Calculated properties

Calculations on a (100)-oriented surface of CaZnGa3 in I-4m2 (4.2 Å film) with HSE06 (remark: doubtful: it includes the strain energy of another functional's geometry) yield a surface energy γ of 0.89 J m-2.
With BEEF-vdW, we obtain for YZr2N3 in P-3m1 (remark: doubtful: it includes the strain energy of another functional's geometry) an E_f of -1.71 eV atom⁻¹.
With LAK, we obtain for Zr2TiN3 in P-62c (remark: doubtful: it includes the strain energy of another functional's geometry) an alloy formation enthalpy from the P-62m parent compounds TiN and ZrN of 54.72 meV atom⁻¹.
With HSE06, we obtain for Hg substituting for Ga (6-fold site) in α-Ga4GeO8 in C2/m (1 in 8) (remark: doubtful: a hybrid seldom loses a moment, so this one has probably kept a false state from its start) a calculated widest band gap in the vicinity of the Fermi level of 2.191 eV, a calculated HOMO-LUMO energy gap ΔEHL of 0.000 eV, a net spin magnetisation per cell of 0.000 μB and a largest atomic spin magnetic moment of 0.000 μB.
Calculations on a neutral vacancy on the Hf sublattice (VHf) (site 4 of 4) in Hf4SSeTe6 in Pm (24-atom cell) with rVV10 yield a D(E) averaged from about 0.4 eV below to about 0.4 eV above EF of 0.353 states/eV per atom.
Calculations on Co substituting for Pt in PtPdCuSn in I-4m2 (1 in 8) with HSE06 yield a D(E) averaged from about 0.4 eV below to about 0.4 eV above EF of 0.278 states/eV per atom.
Calculations on a neutral vacancy on the As sublattice (VAs) (site 3 of 4) in In3Al4As4Sb3 in P1 (42-atom cell, from the pure elements) with LDA (remark: doubtful: it includes the strain energy of another functional's geometry) yield an E_f of 2.78 eV.
With HSE06, we obtain for ScZn3InO6 in R3m a calculated widest band gap in the vicinity of the Fermi level of 3.054 eV and a calculated HOMO-LUMO energy gap ΔEHL of 3.054 eV.
With r²SCAN+D3(BJ)-ATM, we obtain for a neutral vacancy on the O sublattice (VO) (next to 4 Sc) in Sc2Ir2O7 in Fd-3m (44-atom cell) a D(E) averaged from about 0.4 eV below to about 0.4 eV above EF of 0.538 states/eV per atom.
Calculations on α-LiAlO2 in R-3m with AK13 yield an ε∞ (isotropic average) of 2.799, a static refractive index n(0) averaged over directions of 1.673 and a ne − no of -0.063. In experiments on LiAlO2 (phase not stated), the refractive index is 1.624 (at 589 nm, in the basal plane).
With rev-vdW-DF2, we obtain for a neutral Al-on-Ag antisite defect (AlAg) in NiAgCu4Al2 in R3m (32-atom cell, from the pure elements) (remark: doubtful: it includes the strain energy of another functional's geometry) an E_f of -0.57 eV.
Calculations on a substitutional Se impurity at the P site (SeP) (site 3 of 3) in Ga6P5As in P-4m2 (1 in 20) with r2SCAN yield a calculated widest band gap in the vicinity of the Fermi level of 1.435 eV and a calculated HOMO-LUMO energy gap ΔEHL of 0.000 eV.
With HSE06, we obtain for a substitutional Co impurity at the Ir site (CoIr) in skutterudite IrAs3 (1 in 8) (remark: doubtful: it includes the strain energy of another functional's geometry) an energy of substitution of 1.30 eV.
With HSE12, we obtain for a (10-10)-oriented surface of LaAg2Sn in P63/mmc (12.4 Å film) a calculated electronic band gap of 0.00 eV.
With r²SCAN+rVV10, we obtain for Ag7Cu3 in P4/mmm a calculated electronic band gap of 0.00 eV.
With HSEsol, we obtain for a (001)-oriented surface of CsI2Br in Pnma (9.7 Å film) a calculated lowest direct band-gap energy E_dir of 2.922 eV.
Calculations on a (100)-oriented surface of Fr2MoOCl5 in I4mm (14.5 Å film) with BEEF-vdW yield an IP of 5.74 eV.
With HSE06, we obtain for a substitutional Hg impurity at the Al site (HgAl) in MnAl in P4/mmm (1 in 16) (remark: doubtful: it includes the strain energy of another functional's geometry) an energy of substitution of 0.58 eV.
With r²SCAN+SOC, we obtain for the (100) surface of YZnSn2 in P4/nmm (8.6 Å film) a WF of 3.93 eV.
Calculations on LuHOSe in P21/m with WC yield a calculated electronic band gap of 2.12 eV.
With HSE06, we obtain for the (11-20) surface of BaSbAs in P3m1 (14.4 Å film) a calculated electronic band gap of 0.00 eV.
With r2SCAN, we obtain for a neutral vacancy on the Zn sublattice (VZn) in MgZn2O3 in P-3m1 (24-atom cell) an average outward displacement of the defect's nearest neighbors of 0.118 Å and a largest displacement of a host atom of 0.138 Å.
With r²SCAN+D3(BJ), we obtain for a neutral Hf vacancy (next to 6 S) in Hf2NbS3Te3 in P3m1 (36-atom cell) a D(E) averaged from about 0.4 eV below to about 0.4 eV above EF of 0.561 states/eV per atom.
With PBEsol, we obtain for a (100)-oriented surface of Np2Pt2In in P4/mbm (3.8 Å film) (remark: not the ground state) a surface energy γ of 1.57 J m-2.